First-principles data

compound  case  functional  remark  result
an isolated pair of neutral Ar and Tl atoms  lowest electronic state found, positive if the Tl end is positive  scalar-relativistic r2SCAN  -  dipole moment at a separation of 0.7 Å -1.70 D; dipole moment at a separation of 0.8 Å -0.86 D; dipole moment at a separation of 0.9 Å -1.07 D; dipole moment at a separation of 1 Å -1.69 D; dipole moment at a separation of 1.1 Å -2.46 D; dipole moment at a separation of 1.2 Å -3.21 D
gaseous ScBr  name: scandium monobromide  ωB97M-V without VV10//ωB97X-D3(BJ)  a ground state's spin is unsure  permanent dipole moment 4.00 D
gaseous Ru(C6H6)(C4H6)  C4H6: butadiene  PBE0-D3(BJ)  -  permanent dipole moment 2.10 D; energy of the highest occupied molecular orbital -5.40 eV; calculated HOMO–LUMO gap 5.15 eV; vibrational zero-point energy 501.7 kJ/mol; standard entropy S° at 298 K 399 J/(mol K); harmonic IR peak position of the most intense band 3121 cm-1
gaseous GeMe3(NHMe)  -  PBE0-D3(BJ)  -  permanent dipole moment 0.79 D; energy of the highest occupied molecular orbital -6.24 eV; calculated HOMO–LUMO gap 5.96 eV; vibrational zero-point energy 430.2 kJ/mol; standard entropy S° at 298 K 430 J/(mol K); harmonic IR peak position of the most intense band 836 cm-1